DFT results

Task: estimate the r²SCAN result for AlCu6Co(11-20) [No. 166] (10.1 Å film) (remark: doubtful).
Answer: work function Φ 4.78 eV